Relaxed structures from a DFT study of interstitial O near the interface of amorphous Al2O3 on amorphous SiO2

They can include metastable forms and reference structures, such as a clean host or a free molecule. Learned potentials proposed many of the starting structures, and made any amorphous part.

A periodic cell (Al52O149Si35, charge -2), relaxed in HSE06:
236
Lattice="11 0 0 0 11 0 0 0 24.3453" pbc="T T T"
Al 2.361 8.291 0.122
Al 5.34 0.897 0.174
Al 2.475 2.816 0.201
O 2.843 6.224 0.248
Si 7.098 7.292 0.347
O 1.034 1.843 0.444
O 4.17 8.588 0.388
Si 8.863 5.015 0.489
O 4.043 2.048 0.555
Al 5.956 4.697 0.64
O 2.382 10.155 0.682
Al 0.892 0.094 0.829
Al 10.482 2.667 0.924
O 9.402 1.401 1.246
O 7.607 4.236 1.207
O 6.01 6.415 1.223
Al 9.806 7.63 1.328
O 8.049 8.153 1.37
O 9.568 5.89 1.688
O 1.798 7.835 1.741
Al 3.842 9.85 1.716
O 5.129 0.056 1.752
O 2.591 3.598 1.818
Al 2.341 6.156 2.002
O 5.39 3.978 2.114
Al 4.12 2.836 2.244
O 10.875 3.42 2.452
O 0.601 10.681 2.549
Al 8.479 1.134 2.648
O 10.465 8.384 2.703
O 7.482 10.692 2.846
O 1.154 5.386 3.037
Al 5.378 6.631 2.976
O 5.743 8.32 2.975
Al 7.363 8.95 2.982
Al 1.232 9.008 2.973
O 7.039 2.135 3.1
Al 7.093 3.978 3.071
Al 10.269 4.997 3.096
O 3.641 6.272 3.232
Al 5.886 0.721 3.307
Al 1.456 3.533 3.28
O 3.066 9.636 3.267
O 4.377 1.824 3.639
O 8.714 4.226 3.772
O 1.599 1.817 3.897
O 6.34 5.486 3.938
Al 0.292 0.671 3.977
O 9.604 1.242 4.015
O 8.315 8.237 4.239
O 10.116 6.126 4.399
O 2.737 3.86 4.471
Al 10.135 7.855 4.457
O 0.937 8.401 4.6
O 5.505 10.606 4.631
Al 2.95 5.57 4.849
Al 3.867 9.97 4.833
Al 3.101 2.067 4.972
O 10.883 3.311 5.404
Al 9.459 2.276 5.458
Al 9.122 5.051 5.478
O 0.215 10.745 5.508
O 2.926 0.285 5.578
O 4.4 5.383 5.775
Al 6.212 5.771 5.802
O 3.512 8.533 5.778
O 7.949 6.221 6.023
Al 7.851 8.039 6.033
O 1.933 6.4 6.127
Al 1.804 8.145 6.083
O 8.468 3.49 6.211
O 7.964 9.885 6.176
Al 6.468 10.813 6.172
O 6.629 1.485 6.295
O 9.851 8.225 6.273
O 6.04 7.488 6.397
Al 9.677 10.293 6.51
O 3.548 2.603 6.648
Al 1.57 10.996 6.663
O 9.526 1.129 6.774
O 6.197 4.268 6.845
O 10.259 5.427 6.847
Al 0.028 3.902 7.048
Al 4.486 4.077 6.979
O 5.451 9.816 7.117
Al 7.151 2.838 7.188
Al 4.558 8.139 7.223
O 1.602 9.376 7.445
O 1.635 4.224 7.595
O 1.242 1.368 7.702
Al 9.871 6.865 7.812
Al 2.007 5.941 7.994
O 3.749 6.635 8.043
Al 2.561 2.836 8.241
O 10.044 10.365 8.25
Al 10.497 1.236 8.359
O 10.162 3.064 8.423
O 8.495 8.035 8.395
O 0.544 6.917 8.568
O 4.047 4.012 8.669
O 3.916 9.054 8.704
O 8.798 5.715 8.899
Al 5.555 9.883 8.866
O 6.919 2.632 8.965
O 7.224 10.647 9.013
Al 8.684 9.655 9.15
Al 2.287 9.327 9.177
Al 7.443 6.848 9.371
Al 4.2 5.673 9.534
O 4.972 0.439 9.582
Al 9.642 4.326 9.576
O 6.107 5.522 9.589
O 6.185 8.28 9.589
O 2.366 5.548 9.816
O 2.026 2.673 9.914
Al 6.668 1.032 10.08
Al 6.726 3.946 10.138
O 2.32 10.829 10.086
O 10.755 0.981 10.189
O 0.088 4.781 10.339
Al 0.697 6.587 10.452
O 1.966 8.092 10.513
O 9.145 9.919 10.798
Al 1.516 1.273 10.862
O 8.204 1.363 10.877
O 8.417 4.128 10.899
Al 1.714 4.197 10.938
O 10.279 7.505 11.005
Al 4.054 10.948 11.023
Si 9.472 0.44 11.149
O 4.344 6.804 11.079
O 7.645 7.11 11.149
Al 5.856 7.86 11.29
O 5.899 3.186 11.452
O 4.167 9.218 11.472
Si 3.207 7.918 11.582
O 5.793 0.31 11.795
O 3.104 3.968 11.983
Si 9.059 7.3 12
O 3.005 0.866 12.142
O 1.237 5.839 12.102
O 0.87 2.351 12.185
Si 8.759 4.428 12.513
O 9.988 0.648 12.673
O 9.358 5.878 12.746
Si 6.163 3.364 13.041
O 6.07 8.193 12.955
O 2.684 7.638 13.096
Si 10.659 2.033 13.191
O 9.688 3.307 13.155
O 8.703 8.357 13.193
O 7.354 4.413 13.273
Si 6.065 0.45 13.389
Si 3.365 3.931 13.537
Si 1.754 6.345 13.524
O 6.597 1.946 13.699
Si 3.167 0.974 13.762
O 4.946 4.046 13.834
Si 7.259 8.739 13.848
O 7.096 10.362 13.996
O 4.607 0.337 14.127
O 2.967 2.504 14.236
O 2.595 5.169 14.272
O 2.032 0.103 14.524
O 0.579 6.764 14.576
O 0.009 1.758 14.754
O 7.157 8.053 15.314
Si 0.923 0.694 15.54
Si 10.964 6.673 16.058
O 0.096 10.485 16.196
O 9.801 5.559 16.338
O 10.296 8.087 16.482
O 1.657 1.417 16.767
Si 6.882 7.964 16.879
O 1.16 6.342 17.09
O 5.412 7.387 17.251
Si 10.657 9.419 17.309
O 7.071 9.504 17.437
O 7.784 6.782 17.524
O 8.168 1.246 17.618
O 1.626 3.824 17.67
Si 8.863 5.601 17.672
O 8.246 4.078 17.889
O 3.225 8.387 17.978
Si 1.781 2.288 18.081
Si 1.831 5.343 18.142
Si 7.975 10.67 18.143
O 3.402 5.745 18.16
O 9.44 10.023 18.17
Si 4.221 7.147 18.283
O 0.734 9.029 18.44
Si 8.025 2.604 18.56
O 3.234 2.04 18.755
O 9.743 6.125 18.936
Si 2.208 9.029 19.043
O 0.706 1.785 19.209
O 6.538 2.402 19.213
O 2.601 10.548 19.314
O 1.119 5.429 19.611
O 7.297 10.891 19.605
O 9.05 2.498 19.828
Si 3.299 0.872 19.872
O 4.68 7.182 19.857
O 4.816 0.534 20.147
Si 6.32 1.071 20.139
Si 10.664 5.822 20.235
O 2.35 8.134 20.39
Si 0.785 1.45 20.808
O 9.759 4.739 21.015
O 2.384 1.343 21.148
Si 3.65 7.453 21.093
Si 9.553 3.184 21.218
O 0.017 0.126 21.289
O 10.932 6.878 21.396
O 0.025 2.624 21.606
O 6.573 1.402 21.665
O 3.339 6.127 21.959
O 4.344 8.52 22.083
O 9.918 9.016 22.135
O 8.487 2.908 22.396
Si 10.127 10.555 22.539
O 8.712 0.322 22.68
Si 10.956 7.878 22.663
Si 7.684 1.555 22.811
O 1.487 8.274 22.998
O 2.482 3.966 23.289
Si 3.406 5.275 23.344
Si 5.058 9.043 23.406
O 5.152 10.614 23.396
O 4.939 4.821 23.632
O 6.468 8.258 23.598
O 10.861 10.533 23.949
O 7.978 6.111 23.965
O 10.381 7.384 24.088
O 6.838 1.694 24.172
O 9.95 4.018 24.279

A periodic cell (Al52O149Si35, charge +2), relaxed in HSE06:
236
Lattice="11 0 0 0 11 0 0 0 24.3453" pbc="T T T"
Al 5.404 1.04 0.065
Al 2.476 2.844 0.07
O 0.935 2.009 0.241
O 3.974 8.944 0.222
O 3.04 6.103 0.325
Si 7.051 7.48 0.264
O 4.102 2.169 0.428
Si 8.819 5.244 0.416
Al 5.928 4.867 0.577
O 2.178 10.574 0.641
Al 10.49 2.895 0.803
Al 0.497 0.373 0.855
O 7.588 4.411 1.134
O 9.669 1.419 1.245
O 6.002 6.586 1.183
Al 9.826 7.82 1.181
O 8.063 8.361 1.23
Al 3.701 10.219 1.542
O 9.472 6.113 1.649
O 1.834 8.115 1.57
O 5.127 0.242 1.684
O 2.561 3.508 1.749
Al 2.383 6.446 1.877
Al 4.149 2.909 2.117
O 5.377 4.116 2.057
O 10.851 3.58 2.398
Al 8.532 1.256 2.554
O 10.513 8.523 2.58
O 0.525 10.885 2.593
O 1.167 5.567 2.815
Al 7.41 9.108 2.827
O 7.493 10.854 2.752
Al 10.319 5.213 2.924
Al 5.388 6.817 2.92
Al 1.231 9.231 2.853
O 7.105 2.293 3.025
Al 7.067 4.134 2.955
O 5.821 8.474 2.989
Al 1.495 3.713 3.142
O 3.035 9.938 3.136
Al 5.928 0.88 3.219
O 3.633 6.527 3.203
O 4.39 1.994 3.602
O 8.71 4.477 3.66
O 6.317 5.613 3.912
Al 0.269 0.889 3.996
O 9.547 1.367 4.005
O 1.569 2.052 3.961
O 8.403 8.399 4.075
O 10.183 6.264 4.322
Al 10.195 8.017 4.316
O 2.721 4.11 4.396
O 0.973 8.561 4.49
Al 3.855 10.317 4.642
O 5.545 10.859 4.646
Al 3.03 5.783 4.766
Al 3.133 2.366 4.965
Al 9.111 5.193 5.33
O 10.81 3.297 5.428
Al 9.348 2.32 5.47
O 0.223 10.892 5.496
O 2.972 0.552 5.57
O 3.561 8.833 5.578
Al 6.203 5.952 5.747
O 4.393 5.716 5.819
Al 7.879 8.214 5.779
Al 1.882 8.35 5.943
O 7.985 6.388 5.972
O 8.375 3.656 6.052
O 1.99 6.608 6.104
O 6.1 7.739 6.143
O 7.978 10.029 6.095
Al 6.512 0.031 6.186
O 9.838 8.328 6.178
O 6.625 1.683 6.517
Al 9.691 10.392 6.476
Al 1.601 0.154 6.592
O 3.507 2.978 6.656
O 10.282 5.464 6.7
O 9.478 1.204 6.79
Al 4.73 8.558 6.855
O 6.091 4.592 6.989
Al 10.956 3.905 7.054
Al 7.099 3.178 7.154
O 5.604 10.021 7.239
Al 4.334 4.541 7.256
O 1.699 9.511 7.335
Al 9.829 6.92 7.604
O 1.259 1.463 7.695
O 1.531 4.232 7.667
Al 1.838 5.945 7.81
Al 2.513 2.807 8.24
O 10.132 10.453 8.208
O 3.527 5.843 8.325
Al 10.513 1.289 8.361
O 10.109 3.091 8.386
O 0.462 6.939 8.446
O 8.778 8.106 8.518
O 4.003 8.742 8.488
O 8.727 5.679 8.723
O 7.341 3.293 8.944
O 4.249 3.583 8.946
Al 2.438 9.372 8.999
Al 5.716 9.592 8.979
Al 8.942 9.689 9.251
O 7.327 10.356 9.327
Al 8.963 4.035 9.352
Al 7.754 6.982 9.39
O 6.223 7.886 9.582
O 5.066 0.1 9.698
Al 5.811 3.615 9.837
O 1.923 2.715 9.925
O 2.433 10.851 9.939
Al 3.703 5.311 10.122
O 10.839 1.01 10.186
O 1.748 5.433 10.173
Al 0.671 6.863 10.232
O 1.888 8.194 10.284
O 5.598 5.258 10.374
Al 6.671 0.613 10.512
Al 1.589 1.223 10.804
O 8.296 1.206 10.902
O 9.759 4.146 10.893
O 9.516 9.855 10.862
O 5.922 2.374 11.103
O 7.774 6.716 11.119
O 3.991 6.85 11.078
Al 4.024 10.815 11.08
Si 9.652 0.405 11.214
Al 5.842 6.936 11.166
O 10.309 7.239 11.178
Al 1.524 3.931 11.267
Si 2.933 7.967 11.591
O 3.328 4.123 11.668
O 3.691 9.306 11.835
O 5.804 10.886 11.929
O 3.08 0.961 12.039
Si 9.041 7.047 12.136
O 0.942 2.362 12.181
O 7.589 3.943 12.253
Si 9.163 4.27 12.392
Si 6.439 2.913 12.604
O 0.926 4.964 12.584
O 10.179 0.627 12.722
O 5.971 7.728 12.727
O 2.02 7.365 12.76
O 9.254 5.733 13.043
O 8.535 8.196 13.158
Si 10.794 2.009 13.312
O 5.312 3.812 13.332
Si 3.714 3.983 13.263
O 9.75 3.201 13.416
Si 6.069 0.203 13.491
O 6.853 1.635 13.51
Si 1.693 5.974 13.556
Si 3.224 1.072 13.674
Si 7.021 8.365 13.743
O 3.101 2.655 13.983
O 3.108 5.281 14.02
O 6.837 9.949 14.115
O 4.631 0.465 14.171
O 2.102 0.159 14.379
O 0.187 1.751 14.847
O 0.769 6.38 14.793
O 6.873 7.63 15.202
Si 1.054 0.586 15.535
O 0.156 10.361 16.053
Si 0.1 6.456 16.232
O 9.909 5.386 16.472
O 10.461 7.922 16.489
Si 6.67 7.364 16.737
O 1.873 1.161 16.778
O 7.205 9.962 17.006
O 5.32 6.674 17.209
Si 10.777 9.316 17.214
O 1.211 6.138 17.343
O 7.845 6.602 17.462
O 6.677 8.893 17.613
O 8.484 1.331 17.652
O 1.53 3.539 17.738
Si 8.961 5.49 17.775
O 3.258 7.999 17.846
O 8.292 4.036 17.982
O 9.476 9.864 18.04
Si 1.83 2.014 18.124
Si 8.218 10.826 18.161
Si 1.793 5.013 18.327
Si 4.17 6.748 18.337
O 0.89 9.107 18.341
O 3.368 5.349 18.422
Si 8.152 2.601 18.659
O 3.265 1.9 18.865
Si 2.377 8.873 18.881
O 9.741 6.054 19.072
O 3.064 10.302 19.064
O 0.75 1.343 19.162
O 6.631 2.318 19.156
O 7.418 10.862 19.552
O 1.044 5.067 19.756
O 4.72 7.059 19.84
Si 3.436 0.636 19.864
O 9.138 2.444 19.933
Si 6.44 1.052 20.159
O 4.959 0.503 20.279
O 2.386 8.05 20.275
Si 10.662 5.656 20.354
Si 0.845 1.21 20.792
O 2.403 0.856 21.116
Si 3.695 7.471 21.052
O 9.745 4.634 21.205
Si 9.786 3.048 21.299
O 10.85 0.133 21.446
O 0.341 2.612 21.41
O 0.058 6.768 21.406
O 6.815 1.528 21.624
O 4.352 8.671 21.917
O 3.361 6.235 22.006
O 9.888 8.875 22.092
O 8.984 2.511 22.59
Si 0.015 7.824 22.597
Si 10.007 10.382 22.615
O 8.521 10.97 22.815
Si 7.824 1.417 22.861
O 1.49 8.433 22.851
O 2.549 4.002 23.182
Si 3.482 5.301 23.321
Si 4.972 9.241 23.266
O 5.14 10.812 23.252
O 5.042 4.855 23.496
O 6.343 8.434 23.573
O 7.943 6.317 23.88
O 10.523 7.328 24.052
O 10.719 10.332 24.065
O 6.983 1.701 24.205
O 9.917 4.251 24.237
Al 2.152 8.882 24.334

A periodic cell (Al52O148Si35), relaxed in r2SCAN:
235
Lattice="11 0 0 0 11 0 0 0 24.3453" pbc="T T T"
Al 2.365 8.263 0.104
Al 5.333 0.908 0.162
Al 2.464 2.825 0.186
O 2.843 6.229 0.24
Si 7.087 7.295 0.312
O 4.175 8.582 0.395
O 1.032 1.846 0.45
Si 8.873 5.029 0.471
O 4.029 2.054 0.551
Al 5.966 4.691 0.602
O 2.374 10.154 0.665
Al 0.888 0.091 0.803
Al 10.485 2.679 0.905
O 9.394 1.42 1.232
O 7.62 4.239 1.201
O 6.012 6.413 1.212
Al 9.802 7.649 1.299
O 8.037 8.166 1.344
O 9.554 5.91 1.695
O 1.78 7.817 1.731
Al 3.83 9.864 1.68
O 5.121 0.066 1.753
O 2.587 3.622 1.823
Al 2.338 6.141 1.989
O 5.393 3.988 2.096
Al 4.122 2.841 2.22
O 10.868 3.429 2.456
O 0.592 10.676 2.533
Al 8.469 1.132 2.624
O 10.45 8.387 2.695
Al 5.367 6.626 2.949
Al 7.36 8.945 2.941
Al 1.224 9.004 2.939
O 7.475 10.692 2.853
Al 7.078 3.976 3.037
O 5.745 8.31 3.006
O 7.041 2.141 3.106
Al 10.281 5.019 3.074
O 1.156 5.397 3.078
O 3.631 6.269 3.243
O 3.048 9.627 3.236
Al 5.88 0.724 3.294
Al 1.455 3.53 3.281
O 4.375 1.841 3.638
O 8.699 4.268 3.771
O 1.593 1.812 3.902
Al 0.286 0.659 3.952
O 9.597 1.234 4.002
O 6.31 5.475 3.955
O 8.313 8.242 4.224
O 10.108 6.137 4.411
Al 10.132 7.877 4.436
O 2.724 3.861 4.507
O 0.926 8.415 4.592
O 5.479 10.593 4.618
Al 2.922 5.579 4.843
Al 3.839 9.962 4.78
Al 3.102 2.061 4.962
Al 9.464 2.252 5.44
O 10.886 3.296 5.395
Al 9.094 5.057 5.456
O 0.193 10.751 5.514
O 2.922 0.273 5.571
O 4.358 5.428 5.841
Al 6.192 5.772 5.794
O 3.508 8.543 5.776
O 7.933 6.224 6.033
Al 7.827 8.04 5.981
Al 1.796 8.158 6.067
Al 6.441 10.804 6.125
O 6.625 1.476 6.226
O 8.48 3.485 6.192
O 1.903 6.414 6.157
O 7.936 9.874 6.192
O 9.829 8.221 6.287
O 6.034 7.502 6.399
Al 9.659 10.29 6.515
Al 1.563 0.004 6.648
O 3.55 2.58 6.659
O 9.492 1.127 6.785
O 6.194 4.245 6.82
O 10.245 5.427 6.835
Al 0.036 3.896 7.025
Al 4.482 4.054 6.971
Al 7.158 2.807 7.14
Al 4.562 8.16 7.198
O 5.451 9.837 7.156
O 1.589 9.377 7.449
O 1.631 4.225 7.6
O 1.241 1.372 7.702
Al 9.841 6.891 7.792
Al 1.956 5.948 8.001
O 3.716 6.691 8.089
Al 2.555 2.823 8.237
O 10.056 10.373 8.262
Al 10.498 1.244 8.354
O 10.165 3.069 8.399
O 8.511 8.046 8.477
O 0.484 6.906 8.609
O 4.048 4.027 8.668
O 3.89 9.066 8.692
O 6.962 2.564 8.902
O 8.766 5.699 8.86
Al 5.588 9.905 8.899
O 7.249 10.62 9.139
Al 2.225 9.33 9.182
Al 8.731 9.658 9.203
Al 7.411 6.844 9.359
Al 9.627 4.32 9.544
O 4.973 0.447 9.6
O 6.072 5.511 9.574
Al 4.16 5.648 9.576
O 6.106 8.26 9.569
O 2.316 5.549 9.822
O 2.062 2.672 9.922
Al 6.684 3.906 9.997
O 2.315 10.82 10.102
O 10.792 1.022 10.192
Al 6.673 1.051 10.182
O 0.066 4.738 10.358
Al 0.683 6.518 10.48
O 1.92 8.082 10.51
O 8.356 4.095 10.799
O 9.276 9.899 10.841
Al 1.543 1.288 10.875
O 8.251 1.318 10.977
Al 1.686 4.122 11.039
Al 4.053 10.954 11.036
O 4.309 6.806 11.085
O 7.579 7.14 11.13
Si 9.566 0.437 11.195
O 10.237 7.292 11.197
O 5.967 2.98 11.311
Al 5.81 7.89 11.31
O 4.149 9.212 11.457
Si 3.167 7.924 11.581
O 5.828 0.254 11.806
O 3.27 4.05 11.885
O 3.02 0.911 12.137
O 1.261 5.714 12.143
Si 8.929 7.18 12.096
O 0.924 2.537 12.162
Si 8.51 4.218 12.466
O 10.205 0.665 12.672
Si 6.384 3.291 12.876
O 8.888 5.724 12.862
O 6.045 8.209 12.977
O 9.604 3.254 13.111
O 2.612 7.649 13.073
Si 10.735 2.114 13.198
O 8.674 8.291 13.242
Si 6.112 0.403 13.404
Si 3.639 4.033 13.439
O 5.264 4.216 13.587
Si 1.803 6.294 13.551
O 6.646 1.917 13.686
Si 3.258 1.041 13.762
Si 7.24 8.709 13.906
O 7.153 10.342 14.02
O 4.648 0.293 14.113
O 3.286 2.607 14.157
O 2.841 5.225 14.212
O 2.077 0.253 14.52
O 0.604 6.609 14.589
O 0.103 1.906 14.756
O 7.13 8.024 15.355
Si 0.947 0.773 15.56
Si 10.97 6.653 16.084
O 0.075 10.546 16.112
O 9.784 5.566 16.358
O 10.338 8.114 16.385
O 1.68 1.423 16.817
Si 6.88 7.973 16.937
O 1.155 6.356 17.131
Si 10.662 9.454 17.233
O 5.42 7.364 17.274
O 7.044 9.527 17.453
O 8.169 1.267 17.635
O 7.817 6.82 17.58
O 1.626 3.829 17.666
Si 8.867 5.607 17.715
O 8.236 4.092 17.925
O 3.229 8.394 17.96
Si 1.787 2.308 18.136
O 9.435 10.026 18.101
Si 1.841 5.341 18.171
O 3.41 5.743 18.168
Si 7.975 10.687 18.155
Si 4.216 7.153 18.298
O 0.745 9.076 18.358
Si 8.019 2.614 18.6
O 3.237 2.067 18.819
O 9.784 6.115 18.954
Si 2.199 9.05 19.01
O 6.528 2.401 19.242
O 0.697 1.81 19.251
O 2.597 10.565 19.302
O 1.151 5.4 19.649
O 7.325 10.9 19.634
Si 3.304 0.867 19.909
O 9.043 2.5 19.871
O 4.661 7.211 19.873
O 4.821 0.507 20.172
Si 6.321 1.066 20.168
Si 10.692 5.804 20.259
O 2.304 8.144 20.359
Si 0.777 1.434 20.845
O 9.786 4.734 21.055
Si 3.602 7.476 21.085
O 2.377 1.312 21.191
O 0.001 0.097 21.289
Si 9.555 3.181 21.262
O 10.954 6.887 21.393
O 6.556 1.417 21.698
O 0.011 2.589 21.674
O 3.3 6.143 21.95
O 4.277 8.548 22.089
O 9.879 9.001 22.155
O 8.475 2.934 22.443
Si 10.098 10.544 22.541
O 8.695 0.332 22.695
Si 10.953 7.882 22.655
Si 7.675 1.573 22.836
O 1.481 8.297 22.989
O 2.459 3.975 23.28
Si 3.393 5.279 23.319
Si 5.04 9.046 23.391
O 5.149 10.618 23.4
O 4.928 4.823 23.611
O 6.449 8.248 23.559
O 7.975 6.111 23.946
O 10.826 10.519 23.963
O 10.395 7.353 24.081
O 6.834 1.717 24.209
O 9.986 4.05 24.278
